{"formula": "Sn2Pd7InAu2", "sg": "Cm", "case": "on the lattice of Au2AgPd7Sn2", "xc": "DFT (PBEsol)", "near-Fermi-level density of states (DOS, window half-width ≈ 0.4 eV) [states/eV per atom]": 0.427}